Calculated properties

r2SCAN+rVV10 run on a-SiO₂ after densification, reaction Si-O + HF → Si-F + H-O of one molecule with one Si-O bond, lowest found in a search over such bonds (remark: barely checked against measurements; the glass is a bond-switching model; probably about 0.2 eV too low, to judge by coupled cluster on molecules) finished: transition-state energy (relative to the free gas and the empty glass) = 0.24 eV